DFT results

Within HISS+SOC, tetragonal Pb3Zn2S5 [I4/mmm, No. 139] is found to have an electron effective mass of 0.20 m_0. orthorhombic Tl2Ni3Se4 [Fmmm, No. 69] was studied in r2SCAN meta-GGA (remark: doubtful: the gap is so narrow that the bands may be inverted), where its electron effective mass equals 0.43 m_0. Within GGA-PBEsol, alpha-cristobalite GeO2 (+0.8% biaxial strain in the (100) plane) is found to have an electron effective mass of 0.45 m_0. Within r2SCAN meta-GGA, tetragonal Ag2LaYS4 [I-4m2, No. 119] is found to have an electron effective mass of 0.28 m_0. β-Zn2V2O7 [C2/m] (-4.5% biaxial strain in the (001) plane, other dimensions held) was studied in r2SCAN meta-GGA, where its electron effective mass equals 1.42 m_0. orthorhombic MgHfTiO5 [Cmc21, No. 36] (+0.8% biaxial strain in the (001) plane) was studied in GGA-PBEsol (remark: doubtful), where its electron effective mass equals 2.56 m_0. Within TASK, AuIn3P2Te2 [P-4m2] (remark: doubtful: the gap is so narrow that the bands may be inverted) is found to have an electron effective mass of 0.03 m_0. monoclinic Si2H7NS [Cc, No. 9] (-0.75% biaxial strain in the (001) plane) was studied in TASK (remark: doubtful: the cells may differ in a second way, such as a distortion that only some of them made, so their differences needn't come from the stated change), where its electron effective mass equals 0.80 m_0.